compound, functional, remark, result
AgCu2PS4(110) (Pmn2_1) on Sr2NBr(10-11) (R-3m), r2SCAN+rVV10, -, work of separation 0.732 J m⁻²; shortest interfacial contact distance 1.86 Å; interface dipole potential 1.29 eV
"Mo3Si(100) (Pm-3n) on V(110) (Im-3m), lattice match 3", r2SCAN+rVV10, -, work of separation 5.37 J m⁻²; shortest interfacial contact distance 2.19 Å; work function of Mo3Si minus that of V -0.845 eV
"In(110) (I4/mmm) on Ni2Si(001) (Pnma), lattice match 3", r2SCAN+rVV10, -, work of separation 2.40 J m⁻²; shortest interfacial contact distance 2.53 Å; work function of In minus that of Ni2Si -0.652 eV
"InSb(110) (F-43m) on SrTe(100) (Fm-3m), lattice match 2", r2SCAN+rVV10, -, work of separation 0.267 J m⁻²; shortest interfacial contact distance 3.57 Å; interface dipole potential 0.355 eV
Im-3m Li(110) on P6/mmm ScB2(10-11), r2SCAN+rVV10, -, work of separation 1.86 J m⁻²; shortest interfacial contact distance 2.23 Å; work function of Li minus that of ScB2 -0.552 eV
R-3m PtCoO2(01-12) on F-43m TaRuSb(110), r2SCAN+rVV10, this method failed a lab check: work of separation, work of separation 3.04 J m⁻²
ZnSe(110) (F-43m) on Rb2PtC2(10-10) (P-3m1), r2SCAN+rVV10, -, work of separation 0.195 J m⁻²; shortest interfacial contact distance 3.33 Å; interface dipole potential 1.61 eV
"Li(110) (Im-3m) on Mo3Al2C(100) (P4_132), lattice match 3", r2SCAN+rVV10, -, work of separation 2.34 J m⁻²; shortest interfacial contact distance 2.04 Å; work function of Li minus that of Mo3Al2C -1.09 eV